At the r2SCAN level, a neutral selenium interstitial (Se_{i}) in CsNaSe [P4/nmm, tetragonal] (24-atom host supercell) shows a calculated largest eigenvalue gap in the neighborhood of the Fermi level of 2.491 eV and a calculated energy gap between occupied and unoccupied states of 2.491 eV. At the HISS level, tellurium at the sulfur position (Te_{S}) (site 3 of 3) in CaPS3 [P21/c, monoclinic] (substituted fraction x = 1/24) (remark: doubtful: the cell isn't fully relaxed) shows a calculated largest eigenvalue gap in the neighborhood of the Fermi level of 4.077 eV and a calculated energy gap between occupied and unoccupied states of 4.077 eV. At the HSE06 level, a neutral vacancy on the gallium sublattice (V_{Ga}) (site 2 of 2) in Sc3Ga3Al2N8 [Cmm2, orthorhombic] (32-atom host supercell) (remark: doubtful) shows a calculated largest eigenvalue gap in the neighborhood of the Fermi level of 0.914 eV. At the HSE06 level, antimony at the sulfur position (Sb_{S}) (site 2 of 2) in ScIn3S6 [R3, rhombohedral] (substituted fraction x = 1/18) shows a calculated largest eigenvalue gap in the neighborhood of the Fermi level of 0.705 eV and a calculated energy gap between occupied and unoccupied states of 0.000 eV.